Simulation summary

When Ba4Ag4ZnCoO4Se4 (space group Cmmm) is calculated with r2SCAN (remark: doubtful: the cell and its end members may not have kept one structure), the energy of mixing from Ba2Ag2CoO2Se2 and Ba2Ag2ZnO2Se2 in the I4/mmm structure is -4.662 meV/atom.